Q: What does r2SCAN+rVV10 give for a free-standing (01-11) film of 6 cation layers cut from hexagonal (P-3m1) La2O3 (indexed on a 3.9 × 3.9 × 6.1 Å cell, 2×1 cell, with 8 H2O taken up on each face per 55 Å² cell) (remark: not checked against measurements)?
A: The interlayer separation Δz between cation planes 1 and 2 (plane 1 at the surface, two-face average) is 3.093 angstrom, the interlayer separation Δz between cation planes 2 and 3 (plane 1 at the surface, two-face average) is 3.031 angstrom and the interlayer separation Δz between cation planes 3 and 4 (plane 1 at the surface, two-face average) is 2.984 angstrom.